| crystal | system | theory | remark | result |
|---|---|---|---|---|
| amorphous In-Zn oxide (In:Zn = 1:1) | Zn atom (neighbours O at 1.96, 1.97 and 2.14 Å; H at 1.63 Å; nearest metal Zn at 2.90 Å; 1.63 Å from the defect) at interstitial H (charge -1; as H on metal; nearest metals Zn at 1.6 Å, Zn at 1.8 Å, In at 2.6 Å, In at 2.8 Å and Zn at 3.2 Å) | HSE06 on r2SCAN geometries | such values missed their lab check; a learned potential made the glass; usually not the lowest form at this charge; includes a lasting rearrangement of the glass | quadrupole coupling C_Q of ⁶⁷Zn 23.1 MHz; field-gradient asymmetry η 0.30 |
| amorphous ternary oxide containing gallium and zinc in a mole ratio of 1 to 1 | Zn atom (bonded to 4 O at 1.94 to 2.18 Å), defect-free, quenched sample 2 | r2SCAN | such values missed their lab check; a learned potential made the glass | quadrupole coupling C_Q of ⁶⁷Zn 24.9 MHz; field-gradient asymmetry η 0.51 |
| amorphous InGaZnO4 (cooled at 3 K/ps) | Zn atom (bonded to 4 O; 2.91 Å from the defect) (the higher in coupling of 2 such) at an O vacancy holding one H (charge -1; as H on metal; the missing O was bonded to 2 In and 1 Zn; nearest metals Zn at 1.4 Å, Ga at 1.5 Å, In at 2.4 Å, Zn at 2.9 Å and Zn at 3.5 Å) | r2SCAN | such values missed their lab check; a learned potential made the glass; metals trap two of the electrons, and in HSE06 such forms are almost never as stable as charge +1 | quadrupole coupling C_Q of ⁶⁷Zn 27.5 MHz; field-gradient asymmetry η 0.33 |
| amorphous ternary oxide containing indium and zinc in a mole ratio of 1 to 5 | Zn atom (bonded to 5 O; 3.57 Å from the defect) at an O vacancy (charge +2; the missing O was bonded to 3 In and 2 Zn; nearest metals In at 2.5 Å, In at 2.5 Å, Zn at 2.5 Å, In at 2.6 Å and Zn at 2.7 Å) | HSE06 on r2SCAN geometries | such values missed their lab check; a learned potential made the glass; the sign means little, as η is near 1 | quadrupole coupling C_Q of ⁶⁷Zn -17.2 MHz |
| amorphous In-Ga-Zn-O (In:Ga:Zn = 1:1:2) | Zn atom (bonded to 4 O; 3.91 Å from the defect) at an O vacancy holding two H (charge 0; as two H on metals; the missing O was bonded to 2 In and 2 Zn; nearest metals Zn at 2.1 Å, Zn at 2.2 Å, In at 2.2 Å, In at 2.5 Å and Zn at 3.5 Å) | LAK on r2SCAN geometries | such values missed their lab check; a learned potential made the glass | quadrupole coupling C_Q of ⁶⁷Zn -11.7 MHz |
| amorphous In-Ga-Zn-O (In:Ga:Zn = 3:1:2) | Zn atom (bonded to 5 O at 1.93 to 2.26 Å), defect-free, quenched sample 6 | r2SCAN with semicore states | such values missed their lab check; a learned potential made the glass | quadrupole coupling C_Q of ⁶⁷Zn 14.7 MHz |
| amorphous In-Ga-Zn oxide (In:Ga:Zn = 2:1:1) | Zn atom (neighbours O at 1.89, 1.94 and 1.98 Å; H at 1.67 Å; nearest metal Zn at 2.99 Å; 1.67 Å from the defect) at an O vacancy holding one H (charge -1; as H on metal; the missing O was bonded to 3 In and 1 Zn; nearest metals Zn at 1.8 Å, In at 2.2 Å, In at 2.7 Å, In at 2.8 Å and In at 3.4 Å) | HSE06 on r2SCAN geometries | such values missed their lab check; a learned potential made the glass; it may ionize in a larger cell; metals trap two of the electrons, and in HSE06 such forms are almost never as stable as charge +1 | quadrupole coupling C_Q of ⁶⁷Zn 14.5 MHz; field-gradient asymmetry η 0.62 |
| amorphous In-Ga-Zn-O (In:Ga:Zn = 1:3:2) | Zn atom (bonded to 4 O; 3.68 Å from the defect) at an O vacancy (charge 0; the missing O was bonded to 2 In and 1 Ga; nearest metals Ga at 1.6 Å, In at 1.7 Å, In at 2.2 Å, Zn at 2.7 Å and Ga at 2.7 Å) | LAK on r2SCAN geometries | such values missed their lab check; a learned potential made the glass | quadrupole coupling C_Q of ⁶⁷Zn -16.7 MHz |
| amorphous In-Ga-Zn-O (In:Ga:Zn = 1:1:4) | Zn atom (bonded to 3 O and 1 H; to 4 O without the defect; 1.75 Å from the defect) at an O vacancy holding one H (charge +1; as H on metal; the missing O was bonded to 1 Ga and 3 Zn; nearest metals Ga at 1.7 Å, Zn at 1.9 Å, Zn at 2.5 Å, Zn at 2.6 Å and Zn at 3.2 Å) | r2SCAN | such values missed their lab check; a learned potential made the glass; includes a lasting rearrangement of the glass | quadrupole coupling C_Q of ⁶⁷Zn -30.6 MHz; field-gradient asymmetry η 0.49 |
| amorphous In-Ga-Zn-O (In:Ga:Zn = 2:1:2) | Zn atom (bonded to 4 O; 3.13 Å from the defect) at an O vacancy (charge +2; the missing O was bonded to 3 In; nearest metals In at 2.2 Å, In at 2.9 Å, In at 3.0 Å, Zn at 3.1 Å and Ga at 3.6 Å) | LAK on r2SCAN geometries | such values missed their lab check; a learned potential made the glass | quadrupole coupling C_Q of ⁶⁷Zn -39.7 MHz |
| amorphous In-Ga-Zn oxide (In:Ga:Zn = 1:3:6) | Zn atom (bonded to 5 O; to 4 O without the defect; 3.84 Å from the defect) at interstitial H (charge -1; as a hydroxyl; nearest metals Zn at 2.4 Å, Zn at 2.5 Å, Zn at 2.6 Å, Ga at 2.6 Å and Zn at 3.0 Å) | r2SCAN | such values missed their lab check; a learned potential made the glass; metals trap two of the electrons, and in HSE06 such forms are almost never as stable as charge +1; includes a lasting rearrangement of the glass | quadrupole coupling C_Q of ⁶⁷Zn 31.4 MHz; field-gradient asymmetry η 0.72 |
| amorphous In-Ga-Zn oxide (In:Ga:Zn = 5:1:3) | Zn atom (bonded to 4 O; 2.78 Å from the defect) at an O vacancy holding one H (charge -1; as H on metal; the missing O was bonded to 1 Ga and 2 Zn; nearest metals In at 1.6 Å, In at 1.8 Å, Zn at 1.9 Å, Zn at 3.5 Å and In at 3.6 Å) | LAK on r2SCAN geometries | such values missed their lab check; a learned potential made the glass; it may ionize in a larger cell; metals trap two of the electrons, and in HSE06 such forms are almost never as stable as charge +1 | quadrupole coupling C_Q of ⁶⁷Zn 26.1 MHz |
| amorphous ternary oxide containing gallium and zinc in a mole ratio of 1 to 5 | Zn atom (bonded to 4 O; 3.78 Å from the defect) at interstitial H (charge -1; as a hydroxyl; nearest metals Zn at 2.5 Å, Zn at 2.6 Å, Zn at 2.7 Å, Zn at 3.0 Å and Zn at 3.0 Å) | LAK on r2SCAN geometries | such values missed their lab check; a learned potential made the glass; it may ionize in a larger cell; metals trap two of the electrons, and in HSE06 such forms are almost never as stable as charge +1 | quadrupole coupling C_Q of ⁶⁷Zn -18.6 MHz |
| amorphous In-Zn oxide (In:Zn = 1:3) | Zn atom (bonded to 4 O; 2.97 Å from the defect) at an O vacancy holding two H (charge 0; as two H on metals; the missing O was bonded to 3 In and 1 Zn; nearest metals In at 2.1 Å, Zn at 2.1 Å, In at 2.2 Å, In at 2.6 Å and Zn at 2.9 Å) | LAK on r2SCAN geometries | such values missed their lab check; a learned potential made the glass | quadrupole coupling C_Q of ⁶⁷Zn 14.1 MHz |
| amorphous In-Ga-Zn-O (In:Ga:Zn = 5:1:6) | Zn atom (bonded to 4 O at 1.97 to 2.05 Å) (the higher in coupling of 2 such), defect-free, quenched sample 1 | HSE06 on r2SCAN geometries | such values missed their lab check; a learned potential made the glass | quadrupole coupling C_Q of ⁶⁷Zn 12.9 MHz |
| amorphous In-Ga-Zn-O (In:Ga:Zn = 4:2:3) | Zn atom (bonded to 5 O at 1.98 to 2.32 Å), defect-free, quenched sample 4 | r2SCAN | such values missed their lab check; a learned potential made the glass | quadrupole coupling C_Q of ⁶⁷Zn -11.0 MHz; field-gradient asymmetry η 0.68 |